First-principles data

Cu2SnCl6 (R-3) by revPBE0 => calculated smallest direct gap 3.062 eV
Y6Pd2LiAg3 (I4mm) by SCAN (remark: doubtful: it includes the strain energy of another functional's geometry) => energy of mixing from Y3PdAg2 and Y3PdLi2 in the P4/mmm structure -18.49 meV/atom
ordered Mg0.25Zn0.75GeAs2 (P1) by r2SCAN meta-GGA (remark: without LO-TO splitting) => top optical phonon 316 cm⁻¹
MgHg5Se2Te4 (Cm), at p = 2 GPa by GGA-PBEsol => volume 30.9 Å³ per atom